Simulation summary

LAK on r2SCAN geometries gives a Ga atom (bonded to 4 O; 3.57 Å from the defect) at an O vacancy (charge +2; the missing O was bonded to 1 In, 1 Ga and 1 Zn; nearest metals In at 2.2 Å, Zn at 2.7 Å, Ga at 2.8 Å, Zn at 3.0 Å and Zn at 3.2 Å) in low-density amorphous InGaZnO4 (5.24 g/cm³) (remark: such values missed their lab check; a learned potential made the glass) a ⁷¹Ga quadrupolar coupling constant C_Q of -17.1 MHz.